DFT results

1. Pd₂Si/CdSe(000-1) contact: r2SCAN with HSE06 band edges (remark: this method failed a lab check: a barrier's change between two contacts on one III–V crystal; this method failed a lab check: a barrier's change between two nitrides or other such compounds on Si or Ge) n-type SBH 0.167 eV, p-type SBH 1.25 eV
2. GdSb(100) contact on GaAs(110): r2SCAN+rVV10 with HSE06 band edges (remark: this method failed a lab check: a barrier's change between two metals on one substrate; 4f levels left out) n-type SBH 0.821 eV, p-type SBH 0.484 eV
3. Pt₂B(0001) contact on SrTa₂O₆(100): r2SCAN+rVV10 with HSE06 band edges (remark: this method failed a lab check: a barrier's change between two metals on one substrate) n-type SBH 0.550 eV, p-type SBH 4.25 eV
4. Zn(0001) contact on Na₂S(110), coincidence cell 2: r2SCAN+rVV10 with HSE06 band edges (remark: this method failed a lab check: a barrier's change between two metals on one substrate) n-type SBH 0.992 eV, p-type SBH 2.59 eV
5. Au(111) coating on polar orthorhombic hafnia-type ZrO₂(100): r2SCAN+rVV10 with HSE06 band edges n-type SBH 1.77 eV [experimental value: Au on ZrO2: Schottky barrier for electrons = 3.5 eV (ALD film on (100) Si, internal photoemission)]
6. Hf(0001) contact on CaS(100): r2SCAN+rVV10 with HSE06 band edges (remark: this method failed a lab check: a barrier's change between two metals on one substrate) n-type SBH 0.562 eV, p-type SBH 2.83 eV
7. HoTe(100) contact on rhombohedral GeTe(11-20): r2SCAN+rVV10 with HSE06 band edges (remark: this method failed a lab check: a barrier's change between two metals on one substrate; 4f levels left out) n-type SBH 0.435 eV
8. NiSi(011) contact on CuCl(110): r2SCAN+rVV10 with HSE06 band edges (remark: this method failed a lab check: a barrier's change between two metals on one substrate) n-type SBH 1.44 eV, p-type SBH 0.924 eV
9. Au(110)–1L-HfS₂ interface: r2SCAN+rVV10 with HSE06 band edges (remark: this method failed a lab check: a barrier's change between two contacts, against spectra) n-type SBH 0.285 eV, p-type SBH 1.77 eV
10. Re(0001) contact on B(10-11): r2SCAN+rVV10 with HSE06 band edges (remark: this method failed a lab check: a barrier's change between two metals on one substrate) n-type SBH 1.33 eV, p-type SBH 0.722 eV
11. MgPd(110) contact on Bi₄Si₃O₁₂(110): r2SCAN+rVV10 with HSE06 band edges (remark: this method failed a lab check: a barrier's change between two metals on one substrate) n-type SBH 1.91 eV, p-type SBH 2.92 eV
12. Hf(10-10) contact on Ga₃PO₇(11-20): r2SCAN+rVV10 with HSE06 band edges (remark: this method failed a lab check: a barrier's change between two metals on one substrate) n-type SBH 0.532 eV, p-type SBH 4.93 eV
13. Pm-3m PrMg(110) on Imma Ca3GeO(121): r2SCAN+rVV10 with HSE06 band edges (remark: this method failed a lab check: a barrier's change between two metals on one substrate; 4f levels left out) n-type SBH 0.487 eV, p-type SBH 0.122 eV
14. Pm-3n V3Sn(100) on P2/c ScNbO4(010): r2SCAN+rVV10 with HSE06 band edges (remark: this method failed a lab check: a barrier's change between two metals on one substrate) n-type SBH 0.921 eV, p-type SBH 4.21 eV
15. Rh(100) contact on SrO(100): r2SCAN+rVV10 with HSE06 band edges (remark: this method failed a lab check: a barrier's change between two metals on one substrate) n-type SBH 1.64 eV, p-type SBH 3.13 eV
16. Au(111) on PbF2(111) (fluorite structure): r2SCAN+rVV10 with HSE06 band edges n-type SBH 3.06 eV